With r2SCAN on HSE06 geometries, we obtain for a Mo<sub>Zn</sub> center in zincite (ZnO) (charge +3, spin 1/2, about Cs symmetry, nucleus: Mo with 5 O at 1.79 to 2.16 Å, part of the defect and with the most spin) (remark: not checked against measurements) a quadrupole coupling eQVzz/h of ⁹⁵Mo of -5.05 MHz.
Calculations on a Mo<sub>Al</sub> center in alpha-Al<sub>2</sub>O<sub>3</sub> (charge -1, spin 1, about C3 symmetry, nucleus: Mo with 6 O at 2.10 to 2.12 Å, part of the defect and with the most spin) with DD-PBE0 on HSE06 geometries (remark: not checked against measurements) yield a quadrupole coupling eQVzz/h of ⁹⁵Mo of 6.49 MHz.